According to DFT-PBEsol, the band of the Hf-O stretch of O bonded to Hf and three La (mixed with the La-O stretch of O bonded to Hf and three La; one mode per cell) at the reacting site after the step O-H* + HfCl4 → O-HfCl3* + HCl on (0001)-oriented hexagonal La$_{2}$O$_{3}$ with a hydroxylated surface (OH coverage: 10.0 nm⁻²) (1.2 nm² surface cell) (remark: not checked against measurements; one of several forms of this termination; the product may have lower forms) has an IR intensity per cell with the field normal to the surface of 86 km/mol.